According to r²SCAN+rVV10, the reaction Zn(NMe2)2* → Zn vacancy + Zn(NMe2)2(g) at a top Zn atom (originally bonded to 4 F and 1 O) on fluorine-passivated wurtzite ZnO(10-10) with 11.9 fluorine atoms per nm² (1.34 nm² supercell) (remark: not checked against measurements; the last uptake includes an O atom's return to its site; the surface is metastable, as it has a lower form) has a ΔE_des of the etch product of 3.59 eV. According to transition-state theory on rev-vdW-DF2//r²SCAN+rVV10, the reaction O-H* + Si(nPr)(OMe)3 → O-Si(nPr)(OMe)2* + MeOH (Si(nPr)(OMe)3 = trimethoxy(propyl)silane) on TiN(111), with a full layer of O in the places of the next N, and H on one O in three (0.93 nm² cell, gas at 10 Pa) (remark: this method missed its lab check on sticking probabilities; includes a surface proton's move) has a lg(r_net / s⁻¹) per site, competing pathways excluded, T = 150 °C of -3.6, a lg(r_net / s⁻¹) per site, competing pathways excluded, T = 250 °C of -4.0, a lg(r_net / s⁻¹) per site, competing pathways excluded, T = 350 °C of -4.3 and a lg(r_net / s⁻¹) per site, competing pathways excluded, T = 450 °C of -4.5. According to HSE06 ΔSCF on r²SCAN+rVV10 geometries, a C atom (in C10H24MoN3; bonded to 3 H and N; one of 2 alike) of the adsorbed product of the step O-H* + Mo(NtBu)2(NMe2)2 → O-Mo(NtBu)2(NMe2)* + HNMe2 on hydroxylated alpha-phase Al2O3 (0001) with 15.3 × 10¹⁴ bridging OH groups per cm² (adsorbed at a surface density of 0.73 × 10¹⁴ per cm²) (remark: its lab check passed, but had no case like this; the product may have lower forms) has a BE(C 1s) relative to E_vac of the surface prior to adsorption (single-line experimental calibration) of 290.32 eV. According to r²SCAN + spin-orbit coupling, hexagonal PtPb (space group P63/mmc, No. 194) (remark: not checked against measurements) has an areal ballistic conductance for transport normal to the (0001) plane of 0.542 ×10¹⁵ S/m², an areal ballistic conductance for transport normal to the (10-10) plane of 0.788 ×10¹⁵ S/m², an areal ballistic conductance for transport normal to the (11-20) plane of 0.783 ×10¹⁵ S/m², an areal ballistic conductance for transport normal to the (10-11) plane of 0.706 ×10¹⁵ S/m² and a mean ballistic G/A, averaged over all planes of 0.700 ×10¹⁵ S/m². At the r²SCAN+rVV10//rev-vdW-DF2 level, the transfer of Al2Br6 from the crystal to the gas phase (2 formula units per primitive cell of the P21/c molecular crystal) (remark: the same calculation in rev-vdW-DF2 missed its lab check on differences between like compounds) shows an electronic sublimation energy (no vibrational corrections) of 91.2 kJ mol⁻¹ and a ΔH_sub(298 K) of 86.4 kJ mol⁻¹. At the r²SCAN+rVV10 level, the band of the symmetric Si-O stretch of OH bonded to Si (mixed with the motion of the slab's own bonds; one mode per cell) at the reacting site after the step O-H* + SiMe3Cl → O-SiMe3* + HCl on amorphous SiO2 surface model (OH coverage = 4.1 nm⁻²) (1.5 nm² surface cell) (remark: one small patch, and a learned potential made the glass; the product may have lower forms) shows an average length of the stretching bonds of 1.623 angstrom, a Cartesian IFC between the bonded atoms in the bond direction of 26.7 eV/Å² and a relative weight of the specified vibration in the band of 50 %. According to one-shot HSE06 on r²SCAN+rVV10 orbitals and geometries, a freestanding HfO2 membrane with (011) faces and 8 cation layers, derived from the monoclinic P21/c polymorph (37 Å² surface cell with 3 O chemisorbed on each side of the slab in a peroxide configuration) (remark: not checked against measurements) has a surface energy σ (mean of both faces, relative to the crystal and free O2 at 0 K) of 2.61 J/m², a total energy referenced to the bulk monoclinic (P21/c) crystal and isolated O2 molecules at T = 0 K of 759.4 meV per cation, an adsorption energy per O atom as peroxide, relative to the bare film and O2 (negative if favorable) of 0.773 eV and a change in ionization potential relative to the bare film (from the bulk VBM, averaged over both surfaces) of 1.99 eV. At the PBEsol + Landauer transport level, the Mn-doped Σ9 (221)[1-10] symmetric tilt grain boundary in fcc Ir (sitting substitutionally on Ir positions, solute excess counted as 1.13 solute atoms per nm²) (remark: the same calculation in r2SCAN missed its lab check on pure metals' clean boundaries; what a magnetic solute adds depends strongly on the functional; may not be converged) shows a RA_↑ of 1.24 fΩ m² and a spin-down specific resistance of 1.35 fΩ m². According to r²SCAN-D4//ωB97X-D3(BJ), the gas-phase dissociative ionization e⁻ + Ni(CO)2(thf) → Ni(CO)(thf)⁺ + CO + 2 e⁻ (thf: tetrahydrofuran) (remark: not checked against measurements; the double hybrid and the other functionals disagree) has a thermochemical threshold Eth(0 K) of 8.38 eV. At the DFT-PBEsol level, the band of the Si-H stretch of SiH bonded to two Cl and Si (one mode per cell) at the reacting site after the step SiH2Cl2(g) → SiHCl2* + H* (at the two atoms of one dimer (bare Si and bare Si)) on clean Si0.5Ge0.5(001)-2×1 (2.5 nm² cell) (remark: not checked against measurements; the product may have lower forms) shows an integrated IR absorption intensity per cell, polarised along the surface normal of 1.3 km/mol. According to HSE06 ΔSCF on r²SCAN+rVV10 geometries, a C atom (bonded to O and Co; C-O 1.16 Å, C-Co 1.72 Å) of intact adsorbed dicobalt hexacarbonyl tert-butylacetylene on bare a-InGaZnO4 surface (adsorbed at a surface density of 0.86 × 10¹⁴ per cm²) (remark: not checked against measurements; one small patch, and a learned potential made the glass; less sure, as electrons probably drifted into a level that the hole pulls down) has a core-level C 1s binding-energy shift (relative to C bonded to O and Co in gaseous CCTBA) of -0.02 eV. At the DFT-HSE06 level, B_Si in orthorhombic Si2N2O (disilicon dinitride oxide) (space group Cmc21, No. 36) (charge 0, spin 1/2, about C1 symmetry, nucleus: O with 2 Si at 1.62 to 1.64 Å, 2.77 Å from the atom with the most spin) shows a ¹⁷O Fermi contact term of -3.60 MHz, a uniaxial hyperfine constant b of the oxygen-17 nucleus (A∥ = a + 2b) of -4.12 MHz, an electric quadrupole interaction constant eQV_zz/h of O-17 of -5.56 MHz, an asymmetry parameter of the electric-field-gradient (EFG) tensor of 0.15, a spin density integrated over the atom's Voronoi cell of 0.021 electrons and a site-projected net spin of s character (PAW sphere) of 0.001 electrons.